Computed values

We ran DFT-PBEsol on Hf$_2$SiGe$_3$N$_8$ [C2/m] and found that its S-wave velocity of the polycrystalline material is 4.048 km s⁻¹ and its Debye temperature from elastic constants is 604.6 K.
We ran DFT-r2SCAN on TaRu3 [Pm-3m] and found that its density of states within about 0.2 eV of the Fermi energy is 1.049 states/eV per atom, its mean carrier speed at the Fermi energy is 5.102 10⁵ m/s, its isotropically averaged Drude plasma energy is 7.973 eV and its mean ρ$_0$ × λ over crystal directions is 4.970 10⁻¹⁶ Ω m².